Relaxed structures from a DFT study of Ag on Ge's site at the Lomer edge dislocation in Ge (Fd-3m)

They can include metastable forms and reference structures, such as a clean host or a free molecule. Learned potentials proposed many of the starting structures, and made any amorphous part.

The defect in the dipole's cell (AgGe559, net moment 0.9 μB), relaxed in r2SCAN:
560
Lattice="19.962 -20.1924 -2.0262 19.9653 20.1924 1.9898 0 0 16.0607" pbc="T T T"
Ge 30.611 -4.812 -0.158
Ge 26.409 -4.938 -0.054
Ge 34.811 -4.941 -0.055
Ge 27.766 -0.545 -0.076
Ge 33.464 -0.543 -0.074
Ge 20.056 -18.034 -0.018
Ge 22.157 -16.591 -0.022
Ge 18.186 -16.535 -0.012
Ge 20.502 -12.267 -0.021
Ge 24.504 -12.273 -0.025
Ge 16.598 -12.211 -0.017
Ge 12.661 -12.089 -0.014
Ge 10.646 -10.769 -0.009
Ge 14.67 -10.768 -0.015
Ge 18.57 -10.791 -0.019
Ge 22.507 -10.815 -0.025
Ge 26.567 -10.848 -0.027
Ge 8.642 -6.778 -0.006
Ge 12.638 -6.778 -0.012
Ge 16.519 -6.611 -0.017
Ge 20.398 -6.485 -0.025
Ge 24.44 -6.437 -0.032
Ge 28.569 -6.312 -0.024
Ge 32.651 -6.313 -0.02
Ge 10.641 -5.482 -0.008
Ge 6.776 -5.271 -0.006
Ge 14.508 -5.27 -0.012
Ge 18.358 -5.054 -0.021
Ge 22.34 -5.025 -0.029
Ge 9.394 -1.316 -0.009
Ge 11.886 -1.317 -0.007
Ge 5.639 -0.824 -0.002
Ge 15.64 -0.823 -0.015
Ge 1.613 -0.743 0
Ge 19.673 -0.742 -0.02
Ge 23.717 -0.681 -0.029
Ge 37.505 -0.68 -0.038
Ge 30.615 -3.251 1.887
Ge 28.244 -1.949 1.939
Ge 32.982 -1.95 1.939
Ge 19.679 -19.444 1.988
Ge 22.34 -15.159 1.987
Ge 18.372 -15.124 1.993
Ge 20.405 -13.691 1.989
Ge 24.426 -13.738 1.983
Ge 16.526 -13.581 1.991
Ge 10.641 -9.431 1.998
Ge 14.665 -9.428 1.992
Ge 18.569 -9.396 1.988
Ge 22.51 -9.361 1.981
Ge 26.569 -9.351 1.985
Ge 30.609 -9.332 1.978
Ge 8.627 -8.11 2.002
Ge 12.66 -8.109 1.997
Ge 16.596 -7.981 1.992
Ge 20.497 -7.913 1.984
Ge 24.509 -7.909 1.976
Ge 28.574 -7.835 1.974
Ge 10.64 -4.18 1.998
Ge 6.865 -3.909 2.002
Ge 14.415 -3.909 1.995
Ge 18.166 -3.637 1.985
Ge 22.158 -3.59 1.978
Ge 26.281 -3.487 1.964
Ge 34.942 -3.49 1.964
Ge 8.867 -2.605 1.998
Ge 12.413 -2.606 2.001
Ge 5.188 -2.222 2.004
Ge 16.093 -2.219 1.993
Ge 20.05 -2.151 1.987
Ge 24.08 -2.104 1.977
Ge 37.141 -2.104 1.966
Ge 8.276 1.97 2.002
Ge 13.008 1.97 1.996
Ge 4.111 2.112 2.006
Ge 17.176 2.111 1.993
Ge 21.199 2.155 1.988
Ge 25.135 2.233 1.988
Ge 36.091 2.237 1.98
Ge 28.841 2.596 1.96
Ge 32.387 2.596 1.966
Ge 10.64 3.242 1.999
Ge 6.305 3.496 2.002
Ge 14.979 3.494 1.997
Ge 19.096 3.598 1.995
Ge 23.074 3.653 1.997
Ge 26.838 3.901 1.982
Ge 34.391 3.903 1.975
Ge 30.615 4.172 1.975
Ge 8.622 7.83 1.999
Ge 12.669 7.829 1.998
Ge 16.749 7.916 1.997
Ge 20.752 7.921 1.993
Ge 24.655 7.978 1.986
Ge 28.592 8.102 1.982
Ge 10.645 9.34 1.995
Ge 14.684 9.342 1.998
Ge 18.745 9.373 1.995
Ge 22.684 9.398 1.989
Ge 26.586 9.422 1.987
Ge 24.73 13.58 1.988
Ge 20.854 13.702 1.993
Ge 16.818 13.752 1.994
Ge 22.894 15.134 1.989
Ge 18.916 15.163 1.989
Ge 20.048 -18.039 3.996
Ge 22.151 -16.594 3.992
Ge 18.173 -16.547 3.995
Ge 20.504 -12.263 3.994
Ge 24.503 -12.275 3.993
Ge 16.597 -12.21 3.999
Ge 12.66 -12.089 4.002
Ge 10.646 -10.768 4.007
Ge 14.669 -10.768 4
Ge 18.57 -10.791 3.996
Ge 22.509 -10.812 3.99
Ge 26.567 -10.85 3.991
Ge 8.641 -6.778 4.009
Ge 12.639 -6.777 4.003
Ge 16.521 -6.61 3.998
Ge 20.402 -6.485 3.99
Ge 24.438 -6.443 3.984
Ge 28.564 -6.305 3.975
Ge 32.657 -6.307 3.976
Ge 10.64 -5.482 4.007
Ge 6.774 -5.271 4.009
Ge 14.509 -5.27 4.004
Ge 18.361 -5.054 3.995
Ge 22.345 -5.025 3.988
Ge 26.41 -4.944 3.979
Ge 34.811 -4.947 3.977
Ge 30.611 -4.766 3.951
Ge 9.393 -1.316 4.006
Ge 11.886 -1.317 4.008
Ge 5.634 -0.825 4.012
Ge 15.645 -0.824 3.999
Ge 1.603 -0.746 4.014
Ge 19.682 -0.745 3.994
Ge 23.732 -0.691 3.987
Ge 37.49 -0.691 3.977
Ge 27.839 -0.557 3.97
Ge 33.388 -0.557 3.97
Ge 7.862 0.553 4.01
Ge 13.418 0.553 4.004
Ge 3.759 0.693 4.013
Ge 17.526 0.692 4
Ge 21.576 0.747 3.996
Ge 25.611 0.83 3.988
Ge 35.617 0.831 3.978
Ge 29.367 1.319 3.978
Ge 31.862 1.318 3.982
Ge 10.643 4.777 4.007
Ge 6.438 4.958 4.01
Ge 14.849 4.957 4.005
Ge 18.912 5.031 4.002
Ge 22.884 5.063 4.001
Ge 26.743 5.265 3.987
Ge 34.48 5.267 3.982
Ge 30.612 5.474 3.983
Ge 8.593 6.311 4.007
Ge 12.693 6.31 4.005
Ge 16.823 6.451 4.006
Ge 20.849 6.497 4.004
Ge 24.732 6.608 3.995
Ge 28.615 6.771 3.991
Ge 32.612 6.772 3.984
Ge 14.686 10.839 4.011
Ge 18.744 10.827 4.002
Ge 22.684 10.793 3.997
Ge 26.584 10.763 3.994
Ge 24.657 12.208 3.995
Ge 16.746 12.279 3.999
Ge 20.757 12.274 3.999
Ge 12.682 12.355 4.001
Ge 19.096 16.598 3.998
Ge 23.08 16.551 3.998
Ge 21.203 18.039 3.995
Ge 19.679 -19.444 6.005
Ge 22.336 -15.162 6
Ge 18.371 -15.125 5.999
Ge 20.404 -13.691 5.998
Ge 24.422 -13.743 5.997
Ge 16.525 -13.582 6.006
Ge 10.641 -9.431 6.013
Ge 14.666 -9.427 6.006
Ge 18.571 -9.395 6.003
Ge 22.511 -9.361 5.998
Ge 26.576 -9.339 5.995
Ge 30.609 -9.33 5.994
Ge 8.626 -8.11 6.017
Ge 12.66 -8.109 6.012
Ge 16.596 -7.981 6.007
Ge 20.499 -7.912 6
Ge 24.51 -7.908 5.996
Ge 28.587 -7.816 5.994
Ge 10.64 -4.18 6.014
Ge 6.864 -3.909 6.017
Ge 14.416 -3.908 6.011
Ge 18.169 -3.637 6.001
Ge 22.161 -3.592 5.997
Ge 26.281 -3.49 5.994
Ge 34.942 -3.493 5.993
Ge 30.614 -3.24 5.994
Ge 8.867 -2.605 6.014
Ge 12.413 -2.606 6.016
Ge 5.186 -2.222 6.02
Ge 16.095 -2.22 6.008
Ge 20.054 -2.151 6.004
Ge 24.083 -2.104 6
Ge 37.139 -2.106 5.988
Ge 28.249 -1.958 5.994
Ge 32.976 -1.959 5.994
Ge 8.274 1.969 6.017
Ge 13.009 1.969 6.011
Ge 4.106 2.11 6.021
Ge 17.179 2.11 6.007
Ge 21.205 2.152 6.003
Ge 25.158 2.218 5.998
Ge 36.067 2.221 5.99
Ge 28.84 2.6 5.99
Ge 32.388 2.6 5.996
Ge 10.64 3.239 6.013
Ge 6.302 3.495 6.016
Ge 14.982 3.493 6.012
Ge 19.101 3.595 6.01
Ge 23.086 3.641 6.006
Ge 26.84 3.907 5.998
Ge 34.388 3.908 5.991
Ge 30.614 4.176 5.994
Ge 8.622 7.829 6.015
Ge 12.669 7.828 6.014
Ge 16.75 7.915 6.015
Ge 20.75 7.925 6.008
Ge 24.657 7.979 6.001
Ge 28.593 8.102 5.997
Ge 10.645 9.339 6.012
Ge 14.684 9.34 6.016
Ge 18.744 9.375 6.009
Ge 22.685 9.398 6.004
Ge 26.587 9.422 6.002
Ge 24.728 13.58 6.003
Ge 16.819 13.745 6.009
Ge 20.851 13.702 6.007
Ge 22.89 15.134 6.004
Ge 18.911 15.164 6.005
Ge 20.053 -18.037 8.013
Ge 22.153 -16.594 8.008
Ge 18.185 -16.535 8.004
Ge 20.501 -12.267 8.008
Ge 24.502 -12.275 8
Ge 16.598 -12.211 8.014
Ge 12.661 -12.089 8.017
Ge 26.566 -10.851 7.998
Ge 10.645 -10.769 8.022
Ge 14.669 -10.768 8.014
Ge 18.569 -10.791 8.011
Ge 22.507 -10.814 8.005
Ge 8.641 -6.778 8.024
Ge 12.639 -6.777 8.018
Ge 16.521 -6.61 8.013
Ge 20.402 -6.485 8.007
Ge 24.439 -6.443 8.005
Ge 28.565 -6.305 8.013
Ge 32.658 -6.306 8.014
Ge 10.64 -5.482 8.022
Ge 6.774 -5.271 8.025
Ge 14.509 -5.27 8.019
Ge 18.361 -5.054 8.011
Ge 22.345 -5.025 8.008
Ge 26.41 -4.944 8.011
Ge 34.811 -4.947 8.009
Ge 30.611 -4.766 8.039
Ge 9.393 -1.316 8.021
Ge 11.886 -1.317 8.023
Ge 5.634 -0.825 8.027
Ge 15.645 -0.824 8.015
Ge 1.603 -0.747 8.031
Ge 19.682 -0.745 8.011
Ge 23.732 -0.691 8.009
Ge 37.49 -0.692 8
Ge 27.839 -0.557 8.016
Ge 33.387 -0.558 8.017
Ge 7.862 0.552 8.025
Ge 13.418 0.552 8.019
Ge 3.758 0.693 8.028
Ge 17.526 0.692 8.015
Ge 21.576 0.747 8.013
Ge 25.611 0.83 8.011
Ge 35.617 0.831 8.001
Ge 29.367 1.318 8.005
Ge 31.862 1.318 8.009
Ge 10.643 4.775 8.021
Ge 6.437 4.957 8.023
Ge 14.85 4.955 8.019
Ge 18.914 5.028 8.016
Ge 22.884 5.063 8.007
Ge 26.743 5.264 8.007
Ge 34.479 5.266 8.002
Ge 30.612 5.473 8.004
Ge 8.593 6.309 8.021
Ge 12.693 6.307 8.02
Ge 16.827 6.446 8.018
Ge 20.849 6.496 8.013
Ge 24.733 6.607 8.009
Ge 28.615 6.771 8.006
Ge 32.612 6.772 8
Ge 18.744 10.826 8.018
Ge 22.683 10.793 8.012
Ge 26.584 10.763 8.009
Ge 14.68 10.851 8.02
Ge 24.656 12.209 8.01
Ge 16.745 12.28 8.019
Ge 20.755 12.275 8.014
Ge 12.669 12.375 8.021
Ge 19.093 16.595 8.016
Ge 23.078 16.551 8.013
Ge 21.199 18.039 8.012
Ge 19.688 -19.443 10.02
Ge 22.34 -15.159 10.015
Ge 18.371 -15.127 10.018
Ge 20.404 -13.693 10.015
Ge 24.426 -13.738 10.011
Ge 16.526 -13.582 10.021
Ge 10.641 -9.432 10.028
Ge 14.665 -9.427 10.021
Ge 18.569 -9.396 10.018
Ge 22.51 -9.362 10.012
Ge 26.569 -9.352 10.004
Ge 30.608 -9.332 10.011
Ge 8.626 -8.111 10.032
Ge 12.659 -8.109 10.027
Ge 16.595 -7.982 10.021
Ge 20.496 -7.914 10.015
Ge 24.508 -7.911 10.015
Ge 28.572 -7.837 10.013
Ge 10.64 -4.18 10.029
Ge 6.865 -3.909 10.032
Ge 14.415 -3.908 10.025
Ge 18.167 -3.637 10.017
Ge 22.159 -3.59 10.015
Ge 26.281 -3.487 10.023
Ge 34.943 -3.491 10.023
Ge 8.867 -2.605 10.029
Ge 12.413 -2.606 10.031
Ge 5.188 -2.222 10.036
Ge 16.093 -2.219 10.024
Ge 20.051 -2.151 10.021
Ge 24.08 -2.103 10.022
Ge 37.141 -2.105 10.011
Ge 28.242 -1.948 10.05
Ge 32.983 -1.95 10.05
Ge 8.274 1.969 10.032
Ge 13.008 1.969 10.026
Ge 4.109 2.111 10.035
Ge 17.176 2.11 10.022
Ge 21.199 2.155 10.019
Ge 25.135 2.234 10.008
Ge 36.09 2.236 9.999
Ge 28.841 2.595 10.021
Ge 32.387 2.595 10.027
Ge 10.64 3.24 10.028
Ge 6.303 3.495 10.031
Ge 14.979 3.493 10.026
Ge 19.097 3.596 10.024
Ge 23.074 3.653 10.014
Ge 26.839 3.901 10.014
Ge 34.39 3.903 10.008
Ge 30.615 4.172 10.014
Ge 8.621 7.829 10.027
Ge 12.669 7.828 10.026
Ge 16.75 7.914 10.023
Ge 20.752 7.92 10.022
Ge 24.656 7.978 10.017
Ge 28.592 8.102 10.013
Ge 10.645 9.339 10.029
Ge 14.685 9.34 10.024
Ge 18.745 9.373 10.025
Ge 22.684 9.397 10.019
Ge 26.586 9.421 10.017
Ge 24.728 13.58 10.018
Ge 16.82 13.744 10.029
Ge 20.851 13.702 10.024
Ge 22.891 15.134 10.021
Ge 18.911 15.163 10.026
Ge 30.614 -3.247 10.1
Ge 20.055 -18.034 12.027
Ge 22.157 -16.591 12.023
Ge 18.181 -16.54 12.026
Ge 20.502 -12.267 12.024
Ge 24.504 -12.273 12.019
Ge 16.598 -12.211 12.029
Ge 12.662 -12.089 12.032
Ge 10.646 -10.769 12.037
Ge 14.67 -10.768 12.03
Ge 18.57 -10.791 12.026
Ge 22.507 -10.815 12.02
Ge 26.567 -10.849 12.017
Ge 8.641 -6.779 12.039
Ge 12.638 -6.778 12.033
Ge 16.519 -6.61 12.028
Ge 20.398 -6.485 12.021
Ge 24.439 -6.438 12.02
Ge 28.568 -6.313 12.01
Ge 32.654 -6.313 12.015
Ge 10.64 -5.482 12.037
Ge 6.775 -5.271 12.04
Ge 14.507 -5.27 12.034
Ge 18.357 -5.054 12.026
Ge 22.34 -5.026 12.025
Ge 26.408 -4.939 12.043
Ge 34.812 -4.94 12.043
Ge 9.394 -1.317 12.037
Ge 11.886 -1.317 12.038
Ge 5.639 -0.824 12.043
Ge 15.64 -0.823 12.03
Ge 1.613 -0.744 12.045
Ge 19.672 -0.742 12.025
Ge 23.717 -0.679 12.025
Ge 37.504 -0.683 12.016
Ge 7.864 0.553 12.04
Ge 13.416 0.553 12.034
Ge 3.764 0.694 12.043
Ge 17.52 0.693 12.03
Ge 21.565 0.749 12.027
Ge 25.587 0.853 12.009
Ge 35.641 0.853 11.999
Ge 29.361 1.285 12.021
Ge 31.869 1.285 12.025
Ge 10.643 4.777 12.035
Ge 6.439 4.958 12.038
Ge 14.849 4.956 12.033
Ge 18.911 5.03 12.03
Ge 22.884 5.061 12.027
Ge 26.742 5.262 12.021
Ge 34.481 5.265 12.016
Ge 30.612 5.476 12.018
Ge 8.593 6.311 12.036
Ge 12.693 6.309 12.035
Ge 16.823 6.45 12.033
Ge 20.85 6.494 12.03
Ge 24.731 6.606 12.025
Ge 28.612 6.77 12.021
Ge 32.613 6.771 12.015
Ge 14.686 10.839 12.03
Ge 18.745 10.825 12.033
Ge 22.683 10.792 12.027
Ge 26.584 10.762 12.024
Ge 24.657 12.208 12.025
Ge 16.746 12.278 12.038
Ge 20.756 12.274 12.03
Ge 12.681 12.357 12.041
Ge 19.097 16.598 12.035
Ge 23.08 16.551 12.029
Ge 21.203 18.039 12.029
Ge 30.608 -4.814 12.138
Ge 27.762 -0.542 12.061
Ge 33.463 -0.543 12.063
Ge 19.69 -19.442 14.035
Ge 22.341 -15.158 14.031
Ge 18.371 -15.127 14.035
Ge 20.404 -13.693 14.032
Ge 24.427 -13.738 14.028
Ge 16.526 -13.583 14.036
Ge 10.641 -9.431 14.043
Ge 14.665 -9.428 14.037
Ge 18.569 -9.396 14.033
Ge 22.509 -9.362 14.027
Ge 26.571 -9.348 14.025
Ge 30.609 -9.326 14.025
Ge 8.626 -8.11 14.047
Ge 12.66 -8.109 14.042
Ge 16.595 -7.981 14.037
Ge 20.497 -7.913 14.03
Ge 24.507 -7.911 14.026
Ge 28.57 -7.828 14.024
Ge 10.64 -4.18 14.044
Ge 6.868 -3.909 14.048
Ge 14.411 -3.909 14.041
Ge 18.155 -3.637 14.031
Ge 22.132 -3.586 14.026
Ge 26.253 -3.427 14.023
Ge 34.97 -3.428 14.025
Ag 30.614 -3.052 14.021
Ge 8.869 -2.606 14.044
Ge 12.411 -2.606 14.046
Ge 16.087 -2.219 14.038
Ge 20.033 -2.15 14.034
Ge 24.048 -2.109 14.029
Ge 37.174 -2.111 14.02
Ge 28.245 -1.966 14.021
Ge 32.979 -1.965 14.026
Ge 8.276 1.97 14.047
Ge 13.007 1.97 14.041
Ge 17.174 2.111 14.037
Ge 21.198 2.156 14.033
Ge 25.139 2.227 14.03
Ge 36.086 2.23 14.02
Ge 28.846 2.594 14.021
Ge 32.382 2.595 14.027
Ge 10.64 3.241 14.044
Ge 6.305 3.496 14.046
Ge 14.979 3.494 14.042
Ge 19.096 3.597 14.04
Ge 23.079 3.648 14.037
Ge 26.841 3.897 14.029
Ge 34.388 3.899 14.022
Ge 30.615 4.174 14.025
Ge 8.622 7.83 14.043
Ge 12.669 7.829 14.042
Ge 16.749 7.916 14.04
Ge 20.752 7.92 14.037
Ge 24.655 7.978 14.031
Ge 28.591 8.102 14.028
Ge 10.645 9.339 14.047
Ge 14.684 9.341 14.042
Ge 18.745 9.373 14.041
Ge 22.684 9.397 14.035
Ge 26.585 9.422 14.032
Ge 24.729 13.579 14.033
Ge 20.854 13.702 14.038
Ge 16.818 13.75 14.045
Ge 22.894 15.134 14.036
Ge 18.916 15.163 14.043
Ge 5.195 -2.221 14.051
Ge 4.111 2.112 14.051
Ge 13.416 0.554 16.049
Ge 17.52 0.694 16.046
Ge 21.567 0.749 16.043
Ge 35.641 0.855 16.041
Ge 29.362 1.285 16.024
Ge 31.87 1.285 16.027
Ge 14.849 4.957 16.049
Ge 18.911 5.031 16.046
Ge 22.883 5.061 16.043
Ge 26.742 5.262 16.033
Ge 34.481 5.265 16.028
Ge 30.612 5.477 16.03
Ge 16.823 6.451 16.05
Ge 20.85 6.495 16.047
Ge 24.732 6.607 16.04
Ge 28.613 6.77 16.037
Ge 32.614 6.772 16.03
Ge 18.745 10.825 16.048
Ge 22.683 10.793 16.042
Ge 26.584 10.763 16.039
Ge 24.657 12.208 16.041
Ge 16.747 12.278 16.05
Ge 20.756 12.274 16.045
Ge 19.123 16.603 16.047
Ge 23.092 16.552 16.044
Ge 21.22 18.04 16.043
Ge 7.865 0.554 16.055
Ge 3.765 0.695 16.059
Ge 25.588 0.851 16.051
Ge 10.643 4.778 16.051
Ge 6.439 4.959 16.054
Ge 8.593 6.312 16.052
Ge 12.693 6.31 16.051
Ge 14.685 10.842 16.05
Ge 12.684 12.364 16.053
